Computed values

cubic disodium sulfide
functional: mBJ
theoretical E_g^dir: 5.007 eV

Ba2 I1 P1 (space group R-3m)
functional: DFT-PBEsol
remark: doubtful
⟨ε_∞⟩: 6.144
average lattice thermal conductivity at room temperature: 1.612 W m-1 K-1
in-plane (⊥ c) lattice thermal conductivity at room temperature: 1.831 W m-1 K-1
c-axis lattice thermal conductivity at room temperature: 1.175 W m-1 K-1
average lattice thermal conductivity of the isotopically pure crystal at room temperature: 1.615 W m-1 K-1
polarization-averaged long-wavelength refractive index: 2.479